DFT results

Crystal; Symmetry; System; Method; Remark; Result
hydroxylated (101) face of α-cristobalite SiO₂ with 4.9 OH nm⁻² present as single silanols; -; "band of the skeletal bend at C bonded to O and Ru (mixed with the skeletal bend at Ru bonded to seven C and O; antisymmetric Ru-C stretch of C bonded to O and Ru; the 2nd highest in wavenumber of 3 such; one mode per cell) at the reacting site before the step O-Ru(C5H5)(CO)2* + H2O → O-Ru(OH)(CO)2* + CpH (earlier: RuCpEt(CO)2 binds at O-H and loses Et as C2H6), cell covering 1.6 square nanometres"; rev-vdW-DF2; such values missed their lab check in r2SCAN+rVV10; harmonic wavenumber 515 cm-1
m-ZrO₂; -; defect pair of the O self-interstitial and the O self-interstitial, charge +1, at a 3-fold site of O, C1 symmetry, local vibrational mode: the highest of 2, mainly a stretch of O-O; HSE06 at r2SCAN's lattice; its lab check passed, but had no case like this; harmonic wavenumber 1076 cm-1
amorphous InGaZnO₄ surface with 6.9 OH groups per nm²; -; "band of the bend of OH bonded to two Zn (the lower in wavenumber of 2 such; 2 modes per cell) at the reacting site after the step O-MoO2Cl* + H2O → O-MoO2(OH)* + HCl (earlier: MoO2Cl2 binds at O-H and loses Cl as HCl), cell covering 1.2 square nanometres"; DFT-PBEsol; "such values missed their lab check in r2SCAN+rVV10; one small patch, and a learned potential made the glass; the product may have lower forms"; harmonic wavenumber (intensity-weighted mean) 798 cm-1
hydroxylated (001) face of monoclinic-phase HfO₂ with bridge-bonded OH at an areal density of 7.6 nm⁻²; -; "band of the bend of OH bonded to two Hf (the 2nd highest in wavenumber of 3 such; 3 modes per cell) at the reacting site before the step O-H* + MoO2Cl2 → O-MoO2Cl* + HCl, cell covering 1.1 square nanometres"; DFT-PBEsol; such values missed their lab check in r2SCAN+rVV10; harmonic wavenumber (intensity-weighted mean) 663 cm-1
Si(001)-(2×1) surface terminated with hydrogen except at the reaction site; -; band of the scissor of BH2 bonded to two Si (one mode per cell) at the reacting site after the step BH3(g) → BH2* + H* (at neighbouring atoms of two dimers in one row (bare Si and bare Si)), cell covering 2.4 square nanometres; rev-vdW-DF2; the product may have lower forms; harmonic wavenumber 1062 cm-1
3C-SiC; F-43m, #216; defect pair of O replacing C and H at an interstitial site, 3C polytype, charge +1, C2v symmetry, local vibrational mode: the 3rd highest of 3; PBEsol at r2SCAN's lattice; may lie within the host's longitudinal optical band; harmonic wavenumber (90-site cell, one k-point) 986 cm-1
Ru(0001) with no preadsorbed species; -; band of the Ru-C stretch of C bonded to O and Ru (one mode per cell) at the reacting site after the step Ni(CO)4 → Ni(CO)3* + CO*, cell covering 1.0 square nanometres; rev-vdW-DF2; "such values missed their lab check in r2SCAN+rVV10; the product may have lower forms"; harmonic wavenumber 472 cm-1
(0001) face of beta-Si₃N₄ carrying 6.0 NH₂ sites and 6.0 NH sites per nm²; -; "band of the Si-N stretch of NH2 bonded to Si (mixed with the motion of the slab's own bonds; 7 modes per cell) at the reacting site before the step N-H* + MoF6 → N-MoF5* + HF, cell covering 1.5 square nanometres"; rev-vdW-DF2; "such values missed their lab check in r2SCAN+rVV10; other bonds also changed, which the equation doesn't show"; harmonic wavenumber (intensity-weighted mean) 809 cm-1
Mo(110) with no preadsorbed species; -; "band of the antisymmetric deformation of CH3 bonded to three Mo (the higher in wavenumber of 2 such; one mode per cell) at the reacting site after the step InMe3 → InMe2* + Me*, cell covering 1.1 square nanometres"; DFT-PBEsol; "such values missed their lab check in r2SCAN+rVV10; the product may have lower forms"; harmonic wavenumber 1248 cm-1